Relaxed structures from a DFT study of one Pb atom on free-standing monolayer 1T-TiS2 with one S vacancy in the upper face

They can include metastable forms and reference structures, such as a clean host or a free molecule. Learned potentials proposed many of the starting structures, and made any amorphous part.

A slab (PbS31Ti16), relaxed in r2SCAN+rVV10:
48
Lattice="13.645 0 0 -6.8225 11.8169 0 0 0 17" pbc="T T F"
S 10.072 2.049 6.637
S 6.81 7.702 6.639
S 5.093 10.821 6.604
S 0.026 1.959 6.669
S 3.542 2.044 6.684
S 3.409 7.829 6.736
S -5.113 10.863 6.671
S 1.661 10.856 6.736
S 6.803 2 6.811
S -1.728 4.929 6.758
S 1.735 4.929 6.768
S 5.134 4.891 6.811
S 8.502 4.909 6.803
S -3.421 7.858 6.764
S -0.014 7.873 6.758
S -1.689 10.854 6.77
Ti 11.781 1.09 7.777
Ti 6.83 9.663 7.777
Ti 1.916 1.11 7.9
Ti 3.358 9.822 8.007
Ti -0.017 3.947 8.115
Ti -3.414 9.839 8.124
Ti 5.189 0.969 8.244
Ti 8.489 1.011 8.181
Ti 3.43 4.012 8.242
Ti 10.196 3.984 8.207
Ti 5.12 6.849 8.18
Ti 8.55 6.839 8.209
Ti -1.711 6.893 8.169
Ti 1.674 6.894 8.166
Ti -0.02 9.829 8.174
Ti 6.813 3.932 8.295
S 3.295 0.026 9.507
S 1.667 2.849 9.503
S 11.989 2.797 9.476
S 1.739 8.885 9.537
S 5.174 8.976 9.472
S 8.412 8.987 9.478
S 3.536 11.814 9.473
S 8.555 2.935 9.637
S -3.397 5.921 9.624
S -0.011 5.876 9.568
S 3.389 5.94 9.614
S 6.813 5.946 9.636
S -1.742 8.877 9.572
S 0.013 11.792 9.621
S 5.105 2.951 9.654
Pb 6.143 11.429 10.396

A slab (PbS31Ti16, net moment 1 μB), relaxed in r2SCAN+rVV10:
48
Lattice="13.645 0 0 -6.8225 11.8169 0 0 0 17" pbc="T T F"
S 0.042 1.988 6.624
S 10.05 2.076 6.613
S 5.12 10.787 6.619
S 3.542 2.052 6.701
S 6.818 7.725 6.701
S -5.139 10.848 6.723
S 6.798 2.005 6.838
S -1.731 4.935 6.774
S 1.751 4.949 6.781
S 8.489 4.929 6.84
S 3.412 7.825 6.779
S -3.426 7.854 6.79
S -0.006 7.881 6.778
S -1.692 10.859 6.788
S 1.681 10.85 6.77
S 5.141 4.911 6.853
Ti 11.799 1.068 7.674
Ti 1.89 1.112 7.896
Ti 6.805 9.631 7.891
Ti 0.014 3.99 8.089
Ti 3.372 9.808 8.079
Ti -3.429 9.859 8.138
Ti 8.493 1.011 8.187
Ti 10.195 3.958 8.194
Ti -1.707 6.919 8.183
Ti 1.686 6.905 8.218
Ti -0.024 9.837 8.182
Ti 5.177 0.978 8.266
Ti 3.436 3.998 8.261
Ti 6.804 3.951 8.329
Ti 5.083 6.845 8.26
Ti 8.564 6.847 8.266
S 10.382 0.029 9.448
S 3.283 0.035 9.521
S 1.621 2.836 9.526
S 11.992 2.801 9.452
S 5.176 9.004 9.526
S 8.434 8.962 9.52
S 8.562 2.935 9.646
S -3.399 5.901 9.638
S -0.02 5.872 9.582
S -1.739 8.883 9.591
S 1.728 8.9 9.579
S 0.013 11.812 9.635
S 5.091 2.949 9.684
S 3.364 5.938 9.671
S 6.815 5.938 9.685
Pb 13.003 0.319 10.387

A slab (PbS31Ti16, net moment 1.3 μB), relaxed in r2SCAN+rVV10:
48
Lattice="13.645 0 0 -6.8225 11.8169 0 0 0 17" pbc="T T F"
S 3.548 2.053 6.639
S 6.818 7.717 6.638
S -5.1 10.82 6.598
S -0.045 1.962 6.67
S 10.087 2.053 6.67
S -3.419 7.84 6.733
S -0.006 7.882 6.747
S -1.678 10.858 6.734
S 5.104 10.875 6.674
S 6.821 2.009 6.805
S -1.752 4.94 6.757
S 1.715 4.93 6.758
S 5.115 4.924 6.812
S 8.491 4.903 6.804
S 3.411 7.866 6.758
S 1.669 10.864 6.757
Ti 1.836 1.08 7.771
Ti 6.807 9.68 7.777
Ti 11.7 1.125 7.902
Ti -3.371 9.825 8.035
Ti -0.016 3.961 8.107
Ti 1.666 6.916 8.139
Ti 3.388 9.852 8.104
Ti 5.133 1.014 8.184
Ti 8.433 0.98 8.23
Ti 3.422 3.985 8.216
Ti 10.189 4.024 8.228
Ti -1.714 6.9 8.168
Ti 5.082 6.858 8.215
Ti 8.513 6.861 8.183
Ti -0.008 9.849 8.168
Ti 6.822 3.939 8.29
S 3.265 0.009 9.481
S 10.321 0.033 9.501
S 1.639 2.809 9.462
S 11.956 2.862 9.502
S -1.756 8.892 9.545
S 5.209 8.992 9.464
S 8.448 8.984 9.483
S 5.067 2.942 9.634
S 8.516 2.962 9.649
S -3.407 5.943 9.621
S -0.007 5.888 9.561
S 3.386 5.923 9.609
S 6.808 5.957 9.634
S 1.72 8.879 9.56
S -0.029 11.799 9.62
Pb -6.156 11.441 10.402

A slab (PbS31Ti16, net moment 1 μB), relaxed in r2SCAN+rVV10:
48
Lattice="13.645 0 0 -6.8225 11.8169 0 0 0 17" pbc="T T F"
Pb 12.023 0.937 6.19
S 3.556 2.044 7.777
S 10.124 2.031 7.846
S 6.829 7.714 7.776
S 6.839 1.978 7.894
S -1.691 4.919 7.921
S 1.692 4.934 7.928
S 5.135 4.912 7.9
S 8.528 4.903 7.893
S -3.395 7.854 7.871
S 0.005 7.874 7.883
S 3.394 7.883 7.928
S -1.677 10.829 7.872
S 1.715 10.82 7.922
S -5.163 10.859 7.916
S -0.048 1.909 8.097
S 5.143 10.903 8.095
Ti 2.053 1.103 9.105
Ti 6.893 9.487 9.104
Ti 5.244 0.988 9.327
Ti 3.467 4.018 9.347
Ti 5.075 6.805 9.346
Ti 8.588 6.78 9.326
Ti -1.709 6.939 9.286
Ti 1.699 6.896 9.308
Ti -3.401 9.841 9.253
Ti -0.042 9.826 9.288
Ti 8.419 0.933 9.38
Ti 11.586 1.187 9.396
Ti 6.846 3.925 9.37
Ti 0 4.065 9.391
Ti 10.223 4.057 9.379
Ti 3.301 9.783 9.391
S 1.691 2.855 10.643
S 5.194 8.924 10.642
S 3.38 0.012 10.658
S 5.122 2.949 10.741
S 8.521 2.958 10.74
S 6.828 5.905 10.74
S -1.741 8.882 10.711
S 8.5 8.882 10.657
S -1.719 2.988 10.809
S -0.015 5.949 10.765
S 3.381 5.925 10.777
S -3.388 5.969 10.788
S 1.662 8.853 10.765
S -0.042 11.765 10.789
S 3.374 11.81 10.81

A slab (PbS31Ti16, net moment 2 μB), relaxed in r2SCAN+rVV10:
48
Lattice="13.645 0 0 -6.8225 11.8169 0 0 0 17" pbc="T T F"
Pb -5.003 8.957 6.187
S 3.555 2.057 7.797
S 10.096 2.053 7.814
S 6.815 7.707 7.761
S 6.821 1.992 7.915
S -1.695 4.947 7.944
S 1.702 4.941 7.918
S 5.131 4.921 7.903
S 8.52 4.921 7.924
S -0.002 7.881 7.94
S 3.397 7.886 7.925
S 1.686 10.827 7.935
S 0.002 1.909 7.977
S -3.375 7.874 7.953
S -1.714 10.815 7.961
S -5.187 10.864 8.021
S 5.177 10.858 8.009
Ti 1.99 1.235 9.131
Ti 11.64 1.158 9.13
Ti 6.768 9.487 9.173
Ti -0.004 3.904 9.311
Ti 3.452 4.036 9.328
Ti 1.697 6.912 9.312
Ti 3.401 9.876 9.345
Ti 5.216 0.999 9.373
Ti 8.423 0.988 9.368
Ti 6.817 3.931 9.395
Ti 10.182 4.026 9.375
Ti -1.581 6.826 9.413
Ti 4.983 6.792 9.371
Ti 8.572 6.779 9.425
Ti 0.039 9.843 9.373
Ti -3.319 9.876 9.464
S 10.281 0.047 10.708
S 3.318 0.064 10.711
S 1.719 2.919 10.706
S 11.936 2.886 10.701
S 5.146 8.864 10.72
S 8.455 8.893 10.701
S 5.113 2.965 10.763
S 8.514 2.964 10.776
S -3.37 5.929 10.813
S 0.03 5.865 10.778
S 3.36 5.914 10.805
S 6.798 5.911 10.752
S -1.71 8.857 10.798
S 1.724 8.868 10.766
S -0.005 11.792 10.81

A slab (PbS31Ti16, net moment 2 μB), relaxed in r2SCAN+rVV10:
48
Lattice="13.645 0 0 -6.8225 11.8169 0 0 0 17" pbc="T T F"
Pb -0.001 0.002 6.182
S 3.551 2.052 7.833
S 10.092 2.051 7.83
S 6.821 7.715 7.832
S 6.821 1.99 7.936
S -1.704 4.938 7.935
S 1.701 4.938 7.939
S 5.135 4.913 7.936
S 8.509 4.914 7.936
S -3.4 7.874 7.94
S -0.001 7.878 7.909
S 3.397 7.875 7.939
S -1.697 10.824 7.94
S 1.694 10.823 7.935
S -0.002 1.919 8.03
S -5.167 10.862 8.033
S 5.159 10.859 8.028
Ti 2.04 1.182 9.199
Ti 11.603 1.179 9.196
Ti 6.819 9.459 9.198
Ti -1.701 6.897 9.316
Ti 1.693 6.901 9.309
Ti -0.001 9.842 9.316
Ti 5.226 0.984 9.393
Ti 8.418 0.981 9.388
Ti 6.827 3.935 9.417
Ti 3.465 4.037 9.39
Ti 10.182 4.035 9.388
Ti -0.005 4.076 9.386
Ti 5.06 6.797 9.389
Ti 8.583 6.797 9.393
Ti -3.292 9.778 9.39
Ti 3.291 9.783 9.386
S 3.362 0.014 10.714
S 10.274 0.016 10.715
S 1.69 2.911 10.714
S 11.946 2.911 10.715
S 5.147 8.898 10.713
S 8.49 8.898 10.713
S 5.118 2.958 10.791
S 8.521 2.958 10.793
S -3.374 5.934 10.818
S -0.003 5.93 10.781
S 3.367 5.935 10.813
S 6.82 5.906 10.791
S -1.695 8.857 10.788
S 1.686 8.855 10.781
S -0.003 11.772 10.818

A slab (PbS31Ti16, net moment 2 μB), relaxed in r2SCAN+rVV10:
48
Lattice="13.645 0 0 -6.8225 11.8169 0 0 0 17" pbc="T T F"
S 3.622 2.127 6.783
S 10.017 2.129 6.783
S -0.002 1.889 6.909
S -1.717 4.97 6.924
S 1.715 4.969 6.925
S 0 7.929 6.932
S 6.819 2.111 6.996
S -3.414 7.94 7.041
S 3.412 7.941 7.042
S -5.018 10.845 6.986
S 5.012 10.847 6.985
S -1.656 10.891 6.965
S 1.654 10.891 6.964
S 5.17 5.051 7.125
S 8.471 5.052 7.124
S 6.821 8.088 7.782
Ti 2.045 1.163 8
Ti 11.594 1.165 8.001
Ti -0.003 3.888 8.265
Ti 5.231 1.046 8.423
Ti 8.412 1.045 8.418
Ti 3.405 4.055 8.378
Ti 10.236 4.058 8.377
Ti -1.589 6.898 8.386
Ti 1.587 6.895 8.383
Ti -0.001 9.853 8.402
Ti -3.258 9.959 8.374
Ti 3.258 9.959 8.374
Ti 6.822 3.942 8.53
Ti 4.792 6.896 8.55
Ti 8.85 6.898 8.553
Pb 6.818 10.803 8.968
S 1.682 2.856 9.643
S 11.958 2.857 9.643
S 3.348 0.113 9.713
S 10.292 0.114 9.714
S 5.082 2.976 9.838
S 8.557 2.977 9.839
S -0.002 5.827 9.795
S -1.627 8.885 9.808
S 1.621 8.883 9.805
S 6.82 0.017 9.852
S -3.237 5.834 9.925
S 3.231 5.835 9.923
S 6.816 5.85 10.122
Ti 6.821 8.09 10.091
S -4.69 8.83 10.217
S 4.686 8.832 10.214

A slab (PbS31Ti16, net moment 2 μB), relaxed in r2SCAN+rVV10:
48
Lattice="13.645 0 0 -6.8225 11.8169 0 0 0 17" pbc="T T F"
Pb 6.824 9.979 6.193
S 3.549 2.092 7.775
S 10.095 2.09 7.776
S 6.822 7.789 7.849
S -0.001 1.954 7.908
S 6.82 2.024 7.903
S -1.716 4.986 7.865
S 1.717 4.984 7.869
S 5.133 4.969 7.898
S 8.511 4.969 7.896
S -3.407 7.929 7.923
S 0 7.922 7.877
S 3.406 7.93 7.922
S -1.703 10.852 7.929
S 1.702 10.852 7.921
S -5.196 10.859 8.1
S 5.19 10.857 8.095
Ti 1.977 1.266 9.1
Ti 11.666 1.262 9.1
Ti -0.007 3.989 9.245
Ti 8.439 1.023 9.347
Ti 3.474 4.08 9.322
Ti 10.177 4.079 9.32
Ti -1.666 6.905 9.29
Ti 1.649 6.909 9.279
Ti -0.002 9.881 9.315
Ti 5.212 1.03 9.352
Ti 6.834 3.989 9.374
Ti 5.005 6.852 9.385
Ti 8.638 6.853 9.388
Ti 6.817 9.475 9.399
Ti -3.296 9.82 9.393
Ti 3.289 9.823 9.386
S 3.314 0.079 10.642
S 10.321 0.078 10.644
S -1.703 2.957 10.657
S 1.696 2.958 10.654
S 5.113 2.999 10.741
S 8.527 3.001 10.745
S -0.005 5.909 10.709
S 6.819 5.949 10.729
S 6.815 0.008 10.779
S -3.347 5.936 10.791
S 3.337 5.937 10.782
S -5.097 8.882 10.807
S -1.683 8.872 10.771
S 1.671 8.871 10.765
S 5.088 8.881 10.806
